First-principles data

compound, system, theory, remark, Bader charge of C (ground state) [e], "Bader charge of C (with the core hole, counting its charge) [e]", adsorbate's gain of Bader electrons with the core hole (which overstates the charge transfer), range of the initial-state C 1s shifts over the like atoms (highest less lowest) [eV]
(101) surface of α-cristobalite SiO₂ with a single-silanol density of 4.9 nm⁻², "C atom (in C8H18MoN2; bonded to 3 H and C; one of 6 alike) of the adsorbed product of the step O-Mo(NtBu)2(NMe2)* + H → O-Mo(NtBu)2* + HNMe2 (earlier: Mo(NtBu)2(NMe2)2 binds at O-H and loses NMe2 as HNMe2), surface coverage 0.61 nm⁻²", r2SCAN on r2SCAN+rVV10 geometries, the product may have lower forms, 0.00, -1.10, 0.09, 0.28
"Mo(110), with half a layer of O in threefold hollows (2×1)", "C atom (bonded to H and 2 C; one of 2 alike) of intact adsorbed (benzene)(1,3-cyclohexadiene)ruthenium, coverage 0.89 per nm²", r2SCAN on r2SCAN+rVV10 geometries, "partly dissociated, with a bond stretched by over 18%; at best metastable, as a reacted form is lower", 0.04, -1.24, 0.78, 0.21